Computed values

Q: What does r²SCAN-D4//ωB97X-D3(BJ) give for gaseous IrClBr3 (name: tribromochloroiridium) (remark: a ground state's spin is unsure)?
A: The ΔE_el(doublet → quartet) is -0.16 eV.

Task: estimate the PBE0-D3(BJ)//ωB97X-D3(BJ) result for gaseous ZrClBr⁻ (doublet, anion of: bromochlorozirconium) (remark: a ground state's spin is unsure).
Answer: ΔE_el(doublet → quartet) -0.02 eV

Q: What does r²SCAN-D4//ωB97X-D3(BJ) give for gaseous Fe(CO)3(PH3)⁺ (doublet, cation of: tricarbonyl(phosphine)iron) (remark: a ground state's spin is unsure)?
A: The ΔE_el(doublet → quartet) is 0.46 eV.

Q: What does ωB97M-V//ωB97X-D3(BJ) give for gaseous Mo(EtCp)(CO)2 (name: dicarbonyl(ethylcyclopentadienyl)molybdenum)?
A: The ΔE_el(doublet → quartet) is 0.18 eV.

Q: What does B2GP-PLYP-D3(BJ)//ωB97X-D3(BJ) give for gaseous Ir(NH2)⁻ (doublet, anion of: amidoiridium) (remark: spin-contaminated)?
A: The ΔE_el(doublet → quartet) is 0.22 eV.

Q: What does r²SCAN-D4//ωB97X-D3(BJ) give for gaseous Mo(cod)(CO)2⁻ (doublet, anion of: dicarbonyl(1,5-cyclooctadiene)molybdenum)?
A: The ΔE_el(doublet → quartet) is 0.36 eV.

Task: estimate the PBE0-D3(BJ)//ωB97X-D3(BJ) result for gaseous CrBr4⁺ (doublet, cation of: chromium tetrabromide) (remark: a ground state's spin is unsure).
Answer: ΔE_el(doublet → quartet) 0.46 eV

Task: estimate the PBE0-D3(BJ)//ωB97X-D3(BJ) result for gaseous RuO2Br2⁻ (doublet, anion of: dibromodioxoruthenium).
Answer: ΔE_el(doublet → quartet) 0.16 eV